crystal & system & method & remark & orientationally averaged static dielectric constant, clamped cell & static permittivity normal to the film at fixed strain, with its fourfold axis at about 55° to the film's normal & lowest principal clamped static permittivity ε^S & intermediate principal static dielectric constant at constant strain & largest principal static εr at constant strain \\
\hline
tetragonal (P42/nmc) ZrO2 with Be on 3.12% of the cation sites and compensating vacancies on 1.56% of the O sites & clamped to the polar phase's (111) plane at +2% biaxial strain, in its own lowest orientation, one quasi-random Zr31BeO63 cell & PBEsol & the same calculation in r2SCAN+rVV10 missed its lab check; the tetragonal cell is distorted, and is tetragonal only on average & 34.1 & 26.9 & 21.6 & 32.0 & 48.9 \\